First-principles data

PW91 gives Fe5Co3Pt2 (P4/mmm) (-1% biaxial strain in the (001) plane) a calculated electronic band gap of 0.0 eV.
WC predicts that Si3Sn (Fm-3m) has an average volume per atom of 18 Å³/atom.
GW (G₀W₀@PBE) gives 1T-SnSe₂ a calculated lowest direct bandgap of 1.318 eV. In the lab, SnSe2 (P-3m1) shows a smallest direct gap of 1.62 eV (CdI2 type (C6), direct transition, optical absorption).
r2SCAN predicts that 33R-SiC has a conduction-band effective mass of 0.47 mₑ. When SiC (phase not stated) is measured, the electron mass is 0.6 m_e.